Simulation summary

When TlNiGaF6 [P312] is calculated with GGA-PBEsol (remark: without LO-TO splitting), the highest zone-center phonon is 493 cm-1.
We ran PET-OMat-S (machine-learned potential) on Al2BPAs2 [P3m1] (remark: without LO-TO splitting) and found that its highest zone-center phonon is 636 cm-1.
When Nb2Fe [I4/mcm] is calculated with MEAM (force field) (remark: without LO-TO splitting), the highest zone-center phonon is 249 cm-1.
When Ti2MoCu [Fm-3m] is calculated with EAM (force field) (remark: without LO-TO splitting), the highest zone-center phonon is 240 cm-1.
When Hf3FeRh2 [P4/mmm] is calculated with PET-OMat-S (machine-learned potential) (remark: without LO-TO splitting), the highest zone-center phonon is 200 cm-1.
We ran GGA-PBEsol on Ni2InSn2 [Pmmn] (remark: without LO-TO splitting) and found that its highest zone-center phonon is 200 cm-1.
When PtPdNi2 [R-3m] is calculated with SevenNet-0 (machine-learned potential) (remark: without LO-TO splitting), the highest zone-center phonon is 258 cm-1.
When Pd2Au3Sn2 [C2/m] is calculated with GGA-PBEsol (remark: without LO-TO splitting), the highest zone-center phonon is 186 cm-1.
We ran PET-OMat-S (machine-learned potential) on PtNiAl3 [P3m1] (remark: without LO-TO splitting) and found that its highest zone-center phonon is 370 cm-1.
We ran GGA-PBEsol on Ni2AgIn2 [P3m1] (remark: without LO-TO splitting) and found that its highest zone-center phonon is 236 cm-1.
When ScRh6Ga5 [Cmmm] is calculated with PET-OMat-S (machine-learned potential) (remark: without LO-TO splitting), the highest zone-center phonon is 279 cm-1.
When Ir5CoAl4 [P4/mmm] is calculated with r2SCAN meta-GGA (remark: without LO-TO splitting), the highest zone-center phonon is 443 cm-1.
We ran PET-MAD-S 1.6 (machine-learned potential) on Ca2Al3 [Fdd2] (remark: without LO-TO splitting) and found that its highest zone-center phonon is 357 cm-1.
When Zr4NiS8 [C2/m] is calculated with PET-OMat-S (machine-learned potential) (remark: without LO-TO splitting), the highest zone-center phonon is 330 cm-1.
When ZnAlAsS [R3m] is calculated with PET-OMAD-S+D3(BJ) (machine-learned potential) (remark: without LO-TO splitting), the highest zone-center phonon is 421 cm-1.
We ran PET-OMat-S (machine-learned potential) on CrFe2Rh [I4/mmm] (remark: without LO-TO splitting) and found that its highest zone-center phonon is 242 cm-1.
When Nb3Ni5Sb5 [C2] is calculated with SevenNet-l3i5 (machine-learned potential) (remark: without LO-TO splitting), the highest zone-center phonon is 244 cm-1.
When Co2Pd2Ni5 [C2/m] is calculated with EAM (force field) (remark: without LO-TO splitting), the highest zone-center phonon is 268 cm-1.
We ran PET-MAD-S 1.6 (machine-learned potential) on Sr2SnS3 [C2/c] (remark: without LO-TO splitting) and found that its highest zone-center phonon is 232 cm-1.
When RuTlF6 [R-3m] is calculated with SevenNet-0 (machine-learned potential) (remark: without LO-TO splitting), the highest zone-center phonon is 578 cm-1.
When Mg2NiAg [P4/mmm] is calculated with GGA-PBEsol (remark: without LO-TO splitting), the highest zone-center phonon is 290 cm-1.
We ran GGA-PBEsol on AgCu9 [Cmmm] (remark: without LO-TO splitting) and found that its highest zone-center phonon is 248 cm-1.
When RbLiSnCl6 [P312] is calculated with SevenNet-0 (machine-learned potential) (remark: without LO-TO splitting), the highest zone-center phonon is 294 cm-1.
We ran PET-OMat-S (machine-learned potential) on Ba2LaRh [P4/nmm] (remark: without LO-TO splitting) and found that its highest zone-center phonon is 113 cm-1.
When Cs2RbI3 [Immm] is calculated with GGA-PBEsol (remark: without LO-TO splitting), the highest zone-center phonon is 71 cm-1.
When Sn5Se5S [C2/m] is calculated with GGA-PBEsol (remark: without LO-TO splitting), the highest zone-center phonon is 163 cm-1.
When GdNi4As2 [P42/mnm] is calculated with GGA-PBEsol (remark: without LO-TO splitting), the highest zone-center phonon is 282 cm-1.
When Pd2AuAgSn4 [P-3m1] is calculated with SevenNet-l3i5 (machine-learned potential) (remark: without LO-TO splitting), the highest zone-center phonon is 159 cm-1.
We ran rev-vdW-DF2 on WMoS2Te2 [Pm] (remark: without LO-TO splitting) and found that its highest zone-center phonon is 394 cm-1.
We ran GGA-PBEsol on SrSnS2F [P4/nmm] (remark: without LO-TO splitting) and found that its highest zone-center phonon is 375 cm-1.
When SrPt3Si2 [P63/mmc] is calculated with SevenNet-0 (machine-learned potential) (remark: without LO-TO splitting), the highest zone-center phonon is 290 cm-1.
When AgSb2Te4 [R-3m] is calculated with rVV10 (remark: without LO-TO splitting), the highest zone-center phonon is 155 cm-1.